* Rh(111) on an AlF3(10−10) (rhombohedral trifluoride type) substrate: r²SCAN+rVV10 with HSE06 band edges electron barrier 2.96 eV
* Rh(100) on Hg2GeSe4(001): r²SCAN+rVV10 shortest distance across 2.35 Å, interface dipole 0.87 eV
* Cu(111) on a LaGaO3(100) (orthorhombic perovskite type) substrate: r²SCAN+rVV10 spacing 1.64 Å
* film of TaGe2 on diamond(111): r2SCAN interface energy 3.22 J/m²
* film of Gd3Si5 on diamond(100): r²SCAN with HSE06 band edges (remark: this method failed its lab check; 4f levels left out) electron barrier 4.35 eV, hole barrier 0.95 eV
* 2D heterostructure WSeTe/WTeSe: r²SCAN+rVV10 with HSE06 band edges electron barrier from the lower sheet into the upper 0.677 eV
* AlSb(110) on GaSb(110): r²SCAN+rVV10 work of separation 1.45 J/m², shortest distance across 2.65 Å, interface dipole -0.04 eV
* R-3 Te4O9(0001) on F-43m InSb(111)A: r²SCAN+rVV10 with HSE06 band edges valence offset (film less substrate) -3.09 eV, conduction offset (film less substrate) 0.44 eV
* film of VB2 on GaN(0001): r²SCAN with HSE06 band edges (remark: this method failed its lab check) electron barrier 1.32 eV, hole barrier 1.84 eV
* Al(111) on Ba2HfS4(001): r²SCAN+rVV10 with HSE06 band edges (remark: this method failed a lab check: a barrier's change between two metals on one substrate) electron barrier -0.51 eV, hole barrier 2.13 eV
* film of Pd3Pb on GaN(000-1): r²SCAN with HSE06 band edges (remark: this method failed its lab check) electron barrier 1.66 eV, hole barrier 1.49 eV
* film of TiC on InP(100): r2SCAN interface energy 0.72 J/m²
* Pt(100) on MgMoO4(110): r²SCAN+rVV10 shortest distance across 2.10 Å, interface dipole 1.30 eV
* interface of AlAs0.75P0.1875Sb0.0625 with Al0.5Ga0.5As0.6875P0.3125, (110) orientation, at the in-plane lattice constant of AlAs0.5625P0.4375: HSE06+SOC electron barrier from the first layer into the second 0.301 eV, hole barrier from the first layer into the second -0.016 eV, calculated first layer's gap 1.673 eV, calculated second layer's gap 1.957 eV
* B_Ga or B_In at the In0.25Ga0.75N/GaN(0001) interface, 2D concentration of 0.71×10¹⁴ atoms per cm²: r2SCAN segregation energy (from the interior of GaN) -0.34 eV, segregation energy (from the interior of In0.25Ga0.75N) 0.08 eV, shift of the band offsets (In0.25Ga0.75N less GaN) 0.08 eV
* interface of Ge with Si0.125Ge0.84375Sn0.03125, (001) orientation, at the in-plane lattice constant of Ge: HSE06+SOC electron barrier from the first layer into the second 0.017 eV, hole barrier from the first layer into the second 0.051 eV, calculated first layer's gap 0.716 eV, calculated second layer's gap 0.783 eV